hydroxylated monoclinic HfO₂(1̄11) surface (2.3 terminal OH/nm², 2.3 bridging OH/nm²), C atom (bonded to 3 H and O; one of 3 alike) of intact adsorbed SiPh(OMe)3, areal coverage of 0.76 per square nanometer; r2SCAN ΔSCF on r2SCAN+rVV10 geometries (remark: its lab check passed, but had no case like this); binding energy Eb of the carbon 1s level with respect to the vacuum level of the surface without adsorbates (calibrated to one measured line) 291.19 eV